{"formula": "acetic acid adsorbed on Si(100)-(2×1), with one NH2 and one H on each dimer, and every NH2 on the same side of the row", "case": "undissociated, 0.85 molecules/nm²", "xc": "r2SCAN+rVV10", "remark": "at best metastable, as a reacted form is lower in r2SCAN+rVV10", "distortion energy of the surface on adsorption [eV]": 0.08, "E_def(adsorbate) [eV]": 0.09, "interaction energy between the deformed adsorbate and the deformed surface [eV]": -0.92, "adsorption energy contribution from nonlocal vdW correlation [eV]": -0.18}
{"formula": "a-InZnO (In:Zn = 1:2)", "case": "Zn atom (bonded to 4 O at 1.90 to 2.08 Å), melt-quench model no. 2, without defects", "xc": "LAK on r2SCAN geometries", "remark": "such values missed their lab check; a learned potential made the glass", "nuclear quadrupole coupling constant C_Q of ⁶⁷Zn [MHz]": 23.9}
{"formula": "Lu-substituted wurtzite Ga0.75Sc0.25N (2.08% cation-site substitution)", "case": "unstressed, disorder represented by a single Ga35Sc12LuN48 quasirandom cell", "xc": "DFT-PBEsol", "remark": "not checked against measurements", "cell parameter a [angstrom]": 3.279, "lattice constant c [angstrom]": 5.204}
{"formula": "Pb2ZrTiO6", "sg": "R3m", "case": "Nb on Zr's site", "xc": "DFT-HSE06", "remark": "the carriers may be the host's own; a charge may not be stable; this method missed its lab check", "minimum stable charge q_min [e]": -1}
{"formula": "water-only wet etch step on an oxidized Zr nitride surface (cluster ZrF3-NHZr(OH)3, Zr-N bond hydrolyzed)", "case": "neat H₂O, hydrolytic route, 3 added explicit H₂O", "xc": "r2SCAN-D4/SMD//B3LYP-D4", "remark": "this method missed its lab check; the metal has fewer neighbors than in many solids, so may react far more easily than its film; the metal may hold too few waters; ωB97M-V's barriers on metals are below measured ones; forms with a further bridge, which can be much lower, were left out", "free energy of activation ΔG_act (25 °C, max. rise from reactants or any prior minimum) [kJ/mol]": 69.3, "log₁₀(k_TST/s⁻¹) per bond (pure H₂O, 25 °C)": 0.7}
{"formula": "single Ti adatom on free-standing pristine graphene under 2% biaxial tensile strain", "xc": "HSE06+rVV10 on r2SCAN+rVV10 geometries", "remark": "the same calculation in r2SCAN+rVV10 missed its lab check", "binding energy at the most stable site, relative to the free atom (positive = bound) [eV]": 1.58, "E_TS − E_free atom for penetration through the sheet [eV]": 5.33}
{"formula": "cleavage of hydrogen from surface-bound SiH2I2, with SiHI2 and H both staying adsorbed, on tetragonal MoSi2(112) terminated by silicon", "xc": "RPBE//rev-vdW-DF2", "remark": "not checked against measurements", "reaction energy at infinite separation of the adsorbed species [eV]": -1.18}
{"formula": "isolated neutral O–Zn diatomic system", "case": "ΔE = E_pair − ΣE_atom, lowest electronic state identified", "xc": "scalar-relativistic PBE0", "remark": "not checked against measurements", "interaction energy at a separation of 0.4 Å [eV]": 925.8, "interaction energy at a separation of 0.45 Å [eV]": 645.5, "interaction energy at a separation of 0.5 Å [eV]": 459.8, "interaction energy at a separation of 0.6 Å [eV]": 248.2, "interaction energy at a separation of 0.7 Å [eV]": 142.9, "interaction energy at a separation of 0.8 Å [eV]": 85.09}